Computed values

Calculations on tetragonal Na2Sc2As2O [I4/mmm] with rev-vdW-DF2 yield a heat of formation of -1.57 eV/atom. Calculations on Y4HfTi3O14 [R-3m] with LAK (remark: doubtful: it includes the strain energy of another functional's geometry) yield a heat of formation of -3.79 eV/atom. Calculations on ZrCdAl2 [P4/mmm] with vdW-DF2 yield a heat of formation of -0.28 eV/atom. Calculations on monoclinic Hg2Ge2PAs3 [C2] (C2 ordering, 42% unlike pairs) with DFT (LDA) (remark: doubtful: it includes the strain energy of another functional's geometry) yield a heat of formation of 0.01 eV/atom. With DFT-r2SCAN, we obtain for tetragonal Ti3NbAl2 intermetallic [P4/mmm] a heat of formation of -0.30 eV/atom. With r2SCAN+SOC, we obtain for tetragonal TiIrRhGa intermetallic [I-4m2] (remark: doubtful: it includes the strain energy of another functional's geometry) a heat of formation of -0.91 eV/atom. Calculations on Pb7SnS6Se2 [P2/m] with DFT (LDA) (remark: doubtful: it includes the strain energy of another functional's geometry) yield a heat of formation of -0.65 eV/atom. With revTPSS, we obtain for trigonal zirconium tin platinum sulfide (ZrSnPtS6) [P3m1] (remark: doubtful: it includes the strain energy of another functional's geometry) a heat of formation of -0.77 eV/atom.